Simulation summary

Within DFT-PBEsol, CdHg3Mg4S2Se6 (Cm) (remark: doubtful: the gap is so narrow that the bands may be inverted) is found to have a direction-averaged hole mass m_h (harmonic mean) of 0.148 m₀.

RaBi2O6 (P-31m) (on the lattice of RaSb2O6) was studied in TASK, where its direction-averaged hole mass m_h (harmonic mean) equals 2.143 m₀.

C4H12Br4FeP (F-43m, No. 216) was studied in rVV10, where its direction-averaged hole mass m_h (harmonic mean) equals 1.065 m₀ and its highest spin magnetic moment among all atomic sites equals 3.673 μ_B.

Within r2SCAN+rVV10, C10H8Br2F2N2Pt (P-1, No. 2) (at 0.5 GPa) (remark: doubtful) is found to have a direction-averaged hole mass m_h (harmonic mean) of 4.052 m₀.

Within DFT-PBEsol, SrCaNI (P63mc) (remark: doubtful) is found to have a direction-averaged hole mass m_h (harmonic mean) of 5.757 m₀.

CSe2 (Pa-3, No. 205) (at 1.5 GPa) was studied in rVV10, where its direction-averaged hole mass m_h (harmonic mean) equals 0.845 m₀.

cubic double perovskite Sr2AlNbO6 (+2.25% biaxial strain in the (111) plane, other dimensions held) was studied in r2SCAN+rVV10 (remark: doubtful: the result may have an error that comes from the set-up or the analysis), where its direction-averaged hole mass m_h (harmonic mean) equals 1.270 m₀.

Within GLLB-SC, NaAgI6 (P-1, No. 2) (remark: doubtful) is found to have a direction-averaged hole mass m_h (harmonic mean) of 0.963 m₀.